Calculated properties

Ni-Pt-Ag-Cu compound NiPt2AgCu4 [Pmm2, No. 25] by r2SCAN -> average distance from Pt to its 12 nearest neighbors 2.666 Å
V-Ni-Pt compound V6Ni3Pt [Amm2, No. 38] by r2SCAN -> average distance from Pt to its 12 nearest neighbors 2.619 Å
Ir4Co8NiPt [C2] by r2SCAN -> average distance from Pt to its 12 nearest neighbors 2.604 Å, average distance from Ni to its 12 nearest neighbors 2.593 Å
Fe-Pd-Co-Pt compound FePd4Co3Pt [Cm, No. 8] by PBEsol -> average distance from Pt to its 12 nearest neighbors 2.654 Å, average distance from Co to its 12 nearest neighbors 2.643 Å